According to r2SCAN with HSE06 band edges, Li on Be's site in MgBeO2 (space group Pna21) (in the growth that favours it most) (remark: further charges may be stable) has an energy of defect formation with the Fermi level at the gap centre of 0.04 eV.
At the r2SCAN+rVV10 with HSE06 band edges level, a vacancy on the In sublattice (V_In) in GeInS3 (space group P-31m, trigonal) (growth conditions giving the lowest defect formation energy) (remark: further charges may be stable) shows an energy of defect formation with the Fermi level at the gap centre of 3.66 eV.
At the r2SCAN with HSE06 band edges level, a La-on-Rh antisite (La_Rh) in lanthanum rhodium oxide (space group Pnma, orthorhombic) (growth conditions giving the lowest defect formation energy) shows an energy of defect formation with the Fermi level at the gap centre of 2.16 eV.
At the r2SCAN with HSE06 band edges level, H at an interstitial site (H_i) in AgCu2PS4 (space group I-42m, tetragonal) (growth conditions giving the lowest defect formation energy) shows an energy of defect formation with the Fermi level at the gap centre of 1.96 eV.